DFT results

According to DFT (PBEsol), a V<sub>S</sub> (q = 0) center (5-fold site) in CsLiMgS<sub>2</sub> (C2/m, monoclinic) (30-atom cell) has a calculated largest eigenvalue gap in the neighborhood of the Fermi level of 1.587 eV and a calculated E<sub>LUMO</sub> − E<sub>HOMO</sub> of 1.472 eV.

At the r²SCAN+SOC level, the (10-11) surface of Nb<sub>6</sub>Ru<sub>7</sub> (R-3m, rhombohedral) (4.4 Å film) shows a work function φ of 4.0 eV.

According to N12, the (010) surface of LiSbS (P21/m) (19.6 Å film) (remark: doubtful: the cells may differ in a second way, such as a distortion that only some of them made, so their differences needn't come from the stated change) has a surface energy γ of 0.4 J m-2.

According to DFT (PBEsol), La<sub>3</sub>Pt<sub>8</sub>Sc<sub>4</sub>Y (I4/mmm, tetragonal) (remark: doubtful) has an energy of mixing ΔE<sub>mix</sub> (reference states: YScPt<sub>2</sub> and LaScPt<sub>2</sub>, both in space group P4/mmm) of 6.389 meV/atom.

According to DFT (r2SCAN), the (101) surface of Zr3NbCu2 (P4/mmm) (9.3 Å film) has a work function φ of 3.6 eV.

At the DFT (r2SCAN) level, a N<sub>O</sub> center in CsO<sub>3</sub>RbSn<sub>2</sub> (R-3m, rhombohedral) (1 in 12) shows an energy of substitution of 4.6 eV.

At the HSE12s level, a (001) film of SY (about 11 Å thick, with Gd for the outermost Y) (remark: doubtful: this k-mesh is coarse for a metal) shows a work function φ of 2.0 eV.

According to hybrid DFT (HSE06), Ba<sub>2</sub>F<sub>14</sub>Sr<sub>2</sub>Zn<sub>3</sub> (P3, trigonal) (remark: doubtful: it includes the strain energy of another functional's geometry) has an energy of mixing ΔE<sub>mix</sub> (reference states: Sr<sub>4</sub>Zn<sub>3</sub>F<sub>14</sub> and Ba<sub>4</sub>Zn<sub>3</sub>F<sub>14</sub>, both in space group P-62m) of 3.318 meV/atom.

At the DFT (PBEsol) level, Al<sub>3</sub>Hf<sub>2</sub>Ru (P6<sub>3</sub>/mmc, hexagonal) shows a c<sub>33</sub> of 287.5 GPa, a c<sub>44</sub> of 110.1 GPa, an isotropic Poisson ratio (VRH) of 0.248, a longitudinal wave speed c<sub>L</sub> in a polycrystal of 5.554 km/s, a polycrystalline transverse sound velocity of 3.217 km/s and a Debye temperature from elastic wave velocities of 417.3 K.

At the DFT (PBEsol) level, a neutral Ti vacancy (site 3 of 5) in Ti12InSn3 (Pmmm) (32-atom cell) shows an electronic DOS in a window of about ±0.4 eV centered on the Fermi energy of 1.462 states/eV per atom.

At the DFT (LDA) level, an I<sub>S</sub> center (site 1 of 2) in a sheet of Pt<sub>3</sub>S<sub>4</sub>SeTe (1 in 16) (remark: doubtful) shows a work function φ of 4.5 eV.

According to r²SCAN+SOC, AgAl<sub>3</sub>Ti<sub>2</sub> (R-3m, rhombohedral) has an electronic DOS in a window of about ±0.4 eV centered on the Fermi energy of 0.535 states/eV per atom and a maximum absolute site-resolved orbital moment m<sub>orb</sub> of 0.007 μB.

At the DFT (PBEsol) level, the (0001) surface of η-Ni<sub>3</sub>Ti (P6<sub>3</sub>/mmc, hexagonal) (10.3 Å film) shows a work function φ of 5.2 eV.

At the DFT (r2SCAN) level, a Ti<sub>Co</sub> center in CoGaMn<sub>2</sub> (F-43m, cubic) (12.5% Ti) (remark: doubtful) shows an electronic DOS in a window of about ±0.4 eV centered on the Fermi energy of 0.563 states/eV per atom, a spin polarization near E<sub>F</sub> of -16.96 %, a total magnetization of the cell of 60.18 μB and a highest spin moment of any atom of 3.648 μB.

At the r²SCAN+rVV10 level, a Ge<sub>O</sub> center (site 3 of 4) in NbO<sub>5</sub>V (Pnma, orthorhombic) (1 in 20) shows a calculated largest eigenvalue gap in the neighborhood of the Fermi level of 1.653 eV and a calculated E<sub>LUMO</sub> − E<sub>HOMO</sub> of 0.435 eV.

At the AM05 level, a Ga<sub>Rh</sub> (q = 0) center in GaRh<sub>2</sub>V (P4/mmm, tetragonal) (32-atom cell) shows an electronic DOS in a window of about ±0.4 eV centered on the Fermi energy of 0.650 states/eV per atom.